DFT results

| Compound | Space group | Case | Theory | VBM depth below vacuum [eV] |
|---|---|---|---|---|
| CsHClF(010) | Ima2, No. 46 | d_slab = 3.4 Å | LAK | 6.9 |